Computed values

HSE06 hybrid DFT run on interstitial carbon near the 4H-SiC(11-20)/SiO2 interface, 2.5 Å deep in a-SiO2 from interface 2, coordination 2 O + 1 Si (q = +2), 2 O + 1 Si (q = -2) (remark: one site in one model; its rebonding leaves an atom further out short of a bond; this method missed its lab check) finished: one third of the trace of the 29Si hyperfine tensor A, atom with the most spin, charge state -1 = -606.1 MHz